Simulation summary

Hf₂N₄TiZr (space group P3m1) / PET-OMAD-S (machine-learned potential) / bulk elastic modulus: 248 GPa